Al1 Cu1 Ni1 in Cmcm | r²SCAN | heat of formation -0.42 eV atom⁻¹
CdRhNiIn in F-43m | HISS (remark: without LO-TO splitting) | ω_max(Γ) 193 cm⁻¹
Hf1 W1 in Fd-3m | HISS (remark: without LO-TO splitting) | ω_max(Γ) 171 cm⁻¹
Ir1 P2 Y1 in I-4m2, at the lattice parameters of YNiP₂ | r²SCAN | N(E) within ~0.2 eV of E_F 0.440 states/eV per atom | mean Fermi velocity ⟨v_F⟩ 4.846 10⁵ m/s